Within optB86b-vdW, As substituting for Ge (site 6 of 7) in trigonal Ge$_7$Si$_5$ (space group P3m1) (doped with 14.3% arsenic) is found to have a calculated E$_{LUMO}$ − E$_{HOMO}$ of 0.000 eV.
Within LDA, a two-dimensional (2D) nanosheet of monoclinic BiSbSeTe$_2$ (space group P2$_1$/m) (1 ML) is found to have an EA of 4.49 eV.
Within MACE-MPA-0+D3(BJ) (machine-learned potential), La2Y2Sc3AlO12 (space group P-4) is found to have an atomic volume of 12.2 Å³ per atom.
Within PBEsol, a neutral Hf vacancy in HfZr (space group P-6m2) (36-atom cell, Hf-rich) (remark: doubtful: it includes the strain energy of another functional's geometry) is found to have a ΔE$_f$ of 2.47 eV.
Within PBE, a neutral As vacancy in SC16 GaAs (space group Pa-3) (32-atom cell) is found to have an average outward movement of the atoms coordinating the defect site of -0.170 Å and a maximum change in position of a host atom of 0.835 Å.
The (101) surface of LaMn2Ge2 (space group I4/mmm) (11.3 Å film) was studied in PBE (remark: doubtful: it includes the strain energy of another functional's geometry), where its γ$_{surf}$ equals 1.42 J/m².
A neutral Al monovacancy (site 5 of 6) in trigonal Al$_6$AsP$_5$ (space group P3m1) (calculated in a cell of 36 atoms) was studied in PBEsol0 (remark: doubtful: the moment doesn't fit the electron count, so bands are partly filled on this k-mesh), where its calculated largest gap near E$_F$ equals 1.042 eV, its calculated E$_{LUMO}$ − E$_{HOMO}$ equals 0.000 eV, its net spin magnetization integrated over the cell equals 1.996 μB and its largest local magnetic moment (spin contribution) equals 0.247 μB.
Within HSE06@PBE, the (11-20) surface of MgHgSe2 (space group R3m) (4.3 Å film) is found to have an EA of 3.66 eV.